At the DFT-HSE06 level, tetragonal Ta3Mg (P4/mmm, #123) shows a Θ_D (elastic) of 283.4 K.

At the WC level, CdSnO3 (P21/m) shows a Θ_D (elastic) of 300.2 K.

At the DFT-HSE06 level, Hf2WAu (P4/mmm) shows a Θ_D (elastic) of 229.7 K.

At the HISS level, HfIn2Zn (I-4m2) shows a Θ_D (elastic) of 282.2 K.

At the DFT-PBEsol level, orthorhombic YZn2Ga (Amm2, #38) shows a Θ_D (elastic) of 358.4 K.

According to DFT-HSE06, Zr2Zn3Ga (Pmm2) has a Θ_D (elastic) of 439.2 K.

According to DFT-PBEsol, monoclinic Na2MoO2Te2 (C2/c, #15) has a Θ_D (elastic) of 132.3 K.

At the DFT-PBEsol level, tetragonal Ga5P2AsSb2 (I-4m2, #119) shows a Θ_D (elastic) of 321.1 K.

At the DFT-r2SCAN level, monoclinic TiSi2O6 (C2, #5) shows a Θ_D (elastic) of 414.1 K.

According to DFT-PBEsol, monoclinic Sr2CdPAs (P21/m, #11) has a Θ_D (elastic) of 220.0 K.

According to DFT-r2SCAN, monoclinic KClF2 (C2/m, #12) has a Θ_D (elastic) of 186.1 K.

At the PET-OMAD-S (machine-learned potential) level, monoclinic Ga2Al2NP3 (C2, #5) shows a Θ_D (elastic) of 502.8 K.

According to PET-OMAD-S (machine-learned potential), CuAl (Pmmn) has a Θ_D (elastic) of 426.6 K.

At the DFT-HSE06 level, trigonal IrCu2 (P-3m1, #164) shows a Θ_D (elastic) of 363.1 K.

According to PET-OMAD-S (machine-learned potential), monoclinic InGa4N4Sb (Cm, #8) has a Θ_D (elastic) of 417.7 K.

At the DFT-PBEsol level, orthorhombic Mg3CdO4 (Pmmm, #47) shows a Θ_D (elastic) of 651.2 K.

At the SevenNet-l3i5 (machine-learned potential) level, monoclinic Ga3Al2N4As (Cm, #8) shows a Θ_D (elastic) of 496.9 K.

According to PET-OMAD-S (machine-learned potential), orthorhombic In3Ga3SbAs5 (Pmm2, #25) has a Θ_D (elastic) of 249.3 K.

According to PET-OMAD-S (machine-learned potential), GaAl2P3 (C2221) has a Θ_D (elastic) of 466.0 K.

According to DFT-PBEsol, monoclinic In3AlP3Sb (Cm, #8) has a Θ_D (elastic) of 284.5 K.

At the GFN1-xTB (tight binding) level, Ga3AlSbP3 (Pm) shows a Θ_D (elastic) of 334.8 K.

According to DFT-PBEsol, Hf2Nb2CN3 (Pmmm) has a Θ_D (elastic) of 593.7 K.

At the DFT-PBEsol level, trigonal Cs3ClI2 (P-3m1, #164) shows a Θ_D (elastic) of 104.3 K.

At the DFT-PBEsol level, rhombohedral Cd2Zn3S4Se (R3m, #160) shows a Θ_D (elastic) of 268.9 K.

At the DFT-HSE06 level, hexagonal ScSeH (P-6m2, #187) shows a Θ_D (elastic) of 540.2 K.

At the DFT-PBEsol level, trigonal C2GeSi9 (P3m1, #156) shows a Θ_D (elastic) of 593.6 K.

According to rigid-ion Morse (force field), monoclinic Mg3ZnGe4O12 (C2, #5) has a Θ_D (elastic) of 450.5 K.

At the DFT-PBEsol level, tetragonal In5N4As (I-4m2, #119) shows a Θ_D (elastic) of 285.2 K.

According to SevenNet-0 (machine-learned potential), orthorhombic Pb2Ge3Si3 (Amm2, #38) (remark: doubtful: it relaxed to a cell whose proportions differ from the given one's by over 8%) has a Θ_D (elastic) of 164.8 K.

At the MACE-MPA-0 (machine-learned potential) level, tetragonal SrPb2SnO (P4/mmm, #123) shows a Θ_D (elastic) of 185.0 K.

At the DFT-PBEsol level, Sr2AuAs (R-3m) shows a Θ_D (elastic) of 169.7 K.

According to PET-MAD-S 1.6 (machine-learned potential), orthorhombic In6P3As2Sb (Pmm2, #25) has a Θ_D (elastic) of 244.9 K.